Calculated properties

## OH-terminated amorphous SiO₂ (4.1 OH nm⁻²), reaction O-H* + MoCp2H2 → O-MoH2(C5H5)* + CpH (MoCp2H2 = bis(cyclopentadienyl)dihydridomolybdenum), slab cell with a surface area of 1.45 nm²
ωB97M-V//r2SCAN+rVV10 results
remark: r2SCAN+rVV10 missed its lab check on barriers; one patch of a glass that a learned potential made; the adsorbed and transition states count from slightly different forms of the surface; the reference surface relaxed to a lower form; the slab has a lower form
barrier height measured from the adsorbed state: 1.56 eV

## OH-terminated amorphous HfO₂ (6.7 OH nm⁻²), reaction C3H9Si* + H2O → C3H10OSi + H* at a full inhibitor layer of (diethylamino)trimethylsilane (bound by SiMe3(NEt2) + H* → SiC3H9* + C4H11N; 2.5 per nm²), slab cell with a surface area of 1.19 nm²
ωB97M-V//r2SCAN+rVV10 results
remark: r2SCAN+rVV10 missed its lab check on layers' densities and losses; one patch of a glass that a learned potential made
barrier height measured from the adsorbed state: 1.97 eV
apparent activation energy relative to the separated reactants: 1.22 eV
energy change of reaction from isolated reactants to adsorbed products: -0.34 eV
reaction energy from the separated reactants to the separated products: 0.52 eV
desorption energy E_des of the gas-phase product: 0.86 eV

## otherwise H-covered Ge(001)-2×1, reaction SiH3Cl(g) → SiH2Cl* + H* (dissociative adsorption) at the two atoms of one dimer (bare Ge and bare Ge), 2.56 nm² cell
HSE06-D3(BJ)//r2SCAN+rVV10 results
remark: r2SCAN+rVV10 missed its lab check on barriers
ΔE‡ (from the adsorbed state): 0.45 eV
TS energy vs. separated reactants: -0.05 eV
reverse activation energy: 1.82 eV
overall barrier height, largest energy difference between any state and a later, higher one: 0.45 eV

## NH₂- and H-passivated Si(100)-2×1 with one of each per dimer, lined up on opposite sides of the dimer row, reaction N-H* + MgCp2 → N-Mg(C5H5)* + CpH (first ligand exchange), lateral cell size 1.18 nm²
RPBE//r2SCAN+rVV10 results
remark: r2SCAN+rVV10 missed its lab check on barriers
intrinsic activation energy (adsorbed state to transition state): 0.69 eV
energy of the transition state with respect to the infinitely separated reactants: 1.09 eV
ΔE‡_rev (adsorbed products → TS): 0.48 eV
overall E_a (max. rise from any state to a later state, incl. desorption): 1.09 eV

## non-crystalline Si₃N₄ with surface concentrations [NH₂] = 4.3 nm⁻² and [NH] = 4.3 nm⁻², etch step (*N)3Si(NH2) + HF(g) → (*N)2SiF(NH2) + *NH (HF breaking the Si-N back bond), four-coordinate Si site, Si-N = 1.72/1.75/1.77/1.77 Å in the initial state, 1.77 Å bond dissociates, 1.16 nm² periodic cell
HSE06-D3(BJ)//r2SCAN+rVV10 with a ωB97M-V cluster correction results
remark: r2SCAN+rVV10 missed its lab check on barriers; a higher saddle may lie on the way; its edge-sharing tetrahedra may be unusually reactive; one patch of a glass that a learned potential made; one site of one small amorphous model; the saddle covers only a later part of the step; the surface is metastable, as it has a lower form
barrier height ΔE‡ above the adsorbed pre-reaction complex: 1.87 eV
E_TS (relative to separated reactants): 1.00 eV

## OH-terminated amorphous Al₂O₃ (7.2 OH nm⁻²), reaction O-H* + HfCp2Me2 → O-Hf(C5H5)2Me* + CH4 (HfCp2Me2 = bis(cyclopentadienyl)dimethylhafnium), slab cell with a surface area of 1.11 nm²
optB88-vdW//r2SCAN+rVV10 results
remark: r2SCAN+rVV10 missed its lab check on barriers; includes a surface proton's move; one patch of a glass that a learned potential made; the slab has a lower form
barrier height measured from the adsorbed state: 0.24 eV

## otherwise H-covered Si(001)-2×1, with one P atom just under the site, reaction SiHCl3(g) → SiHCl2* + Cl* (dissociative adsorption) at the two atoms of one dimer (bare Si and bare Si), 2.36 nm² cell
HSE06-D3(BJ)//r2SCAN+rVV10 results
remark: r2SCAN+rVV10 missed its lab check on barriers
ΔE‡ (from the adsorbed state): 0.27 eV
TS energy vs. separated reactants: -0.30 eV
overall barrier height, largest energy difference between any state and a later, higher one: 0.27 eV

## clean W(110) surface, reaction C6H6N* + NH3 → aniline + NH2* at a full inhibitor layer of aniline (bound by aniline → C6H6N* + ½ H2; 2.0 per nm²), slab cell with a surface area of 1.48 nm²
rev-vdW-DF2//r2SCAN+rVV10 results
remark: r2SCAN+rVV10 missed its lab check on layers' densities and losses; a higher saddle may lie on the way; the reference surface relaxed to a lower form
barrier height measured from the adsorbed state: 0.61 eV
apparent activation energy relative to the separated reactants: -0.08 eV